DFT results

BiCaFeO4 [No. 62]; r2SCAN+U; density: 5.78 g/cm³
Au2Ta [No. 129]; r²SCAN; net magnetic moment: 0.0 μB/atom
CsInZr6F26 [P3m1]; r2SCAN+rVV10; theoretical least direct gap: 3.91 eV
Cs3FeI2Br3F [Pc]; r2SCAN+U; net magnetic moment: 0.0 μB/atom
MnSb3Ti5 [No. 193]; r²SCAN; largest atomic moment: 3.02 μB; magnetisation: 0.08 T; size of the spin polarisation at Fermi level: 13 %; lead of parallel spins over the best other order: 11 meV per magnetic atom
BiInK12O18Sn4 [No. 8]; r2SCAN+rVV10; density: 4.12 g/cm³; energy above competing phases: 32 meV/atom; cohesive energy: 4.00 eV/atom
BaTi5GaN2 [I4mm]; r²SCAN; formation energy: -0.8 eV/atom
ordered InTe0.5S2.5 [No. 14]; r2SCAN+rVV10; volume: 24 Å³/atom